First-principles data

## MgCd2S3 (space group P3m1), biaxial ε∥ = -2%, (0001) plane
MACE-MPA-0 (machine-learned potential) results
strain energy: 5.735 meV/atom
half-trace of the in-plane stress tensor (compression negative): -1.850 GPa

## zinc-blende BP (space group F-43m), -2.4% uniaxial strain along [001], other dimensions held
optB88-vdW results
strain energy: 7.327 meV/atom
axial stress under uniaxial loading (tensile positive): -8.168 GPa

## Sc2CF2 (space group R-3m), biaxial ε∥ = +2.25%, (0001) plane
rVV10 results
strain energy: 11.77 meV/atom
half-trace of the in-plane stress tensor (compression negative): 6.130 GPa

## BaMgAsBr (space group P4/nmm), biaxial ε∥ = -2%, (110) plane
PET-OMAD-S (machine-learned potential) results
strain energy: 4.963 meV/atom
half-trace of the in-plane stress tensor (compression negative): -1.456 GPa

## V3Zn6Al2Ga (space group C2/m), -1.5% biaxial strain in the (001) plane
PET-OMat-S (machine-learned potential) results
strain energy: 5.405 meV/atom
half-trace of the in-plane stress tensor (compression negative): -4.179 GPa

## rock-salt BaO (space group Fm-3m), biaxial ε∥ = +1%, (001) plane
DFT (r2SCAN) results
strain energy: 1.594 meV/atom
half-trace of the in-plane stress tensor (compression negative): 1.365 GPa

## Mg3BN3 (space group P63/mmc), -0.75% biaxial strain in the (0001) plane
PET-MAD-S 1.6 (machine-learned potential) results
strain energy: 0.938 meV/atom
half-trace of the in-plane stress tensor (compression negative): -1.628 GPa

## Al2TeSe4 (space group I4/m), biaxial ε∥ = +1%, (001) plane
DFT (r2SCAN) results
strain energy: 0.492 meV/atom
half-trace of the in-plane stress tensor (compression negative): 0.334 GPa

## beta-cristobalite SiO2 (space group I-42d), uniaxial strain ε = +3% along [100]
Tersoff (force field) results
strain energy: 3.426 meV/atom
axial stress under uniaxial loading (tensile positive): 2.372 GPa

## MgZnTe2 (space group R3m), +1.5% biaxial strain in the (0001) plane, other dimensions held
PET-OMat-S (machine-learned potential) results
strain energy: 3.690 meV/atom
half-trace of the in-plane stress tensor (compression negative): 1.196 GPa

## InGa2P3 (space group P3m1), biaxial ε∥ = -1.6%, (0001) plane
GFN1-xTB (tight binding) results
strain energy: 5.512 meV/atom
half-trace of the in-plane stress tensor (compression negative): -2.422 GPa

## Sr2SiF8 (space group C2/m), [001] axis strained by +3%, remaining dimensions unchanged
SevenNet-l3i5 (machine-learned potential) results
strain energy: 4.769 meV/atom
axial stress under uniaxial loading (tensile positive): 3.271 GPa

## ScI3 (space group R-3), under biaxial strain of +3% in the (0001) plane, other dimensions fixed
rVV10 results
strain energy: 8.877 meV/atom
half-trace of the in-plane stress tensor (compression negative): 1.150 GPa

## Tl2H2I3Br (space group Fmm2), biaxial ε∥ = +0.5%, (001) plane
DFT (LDA) results
strain energy: 0.114 meV/atom
half-trace of the in-plane stress tensor (compression negative): 0.187 GPa

## zinc-blende ZnTe, uniaxial strain ε = -1.6% along [111]
PET-MAD-S 1.6 (machine-learned potential) results
strain energy: 1.722 meV/atom
axial stress under uniaxial loading (tensile positive): -1.240 GPa

## ZrAl2 (space group P6/mmm), uniaxial strain ε = -1.5% along [1-100]
PET-MAD-S 1.6 (machine-learned potential) results
strain energy: 1.980 meV/atom
axial stress under uniaxial loading (tensile positive): -2.458 GPa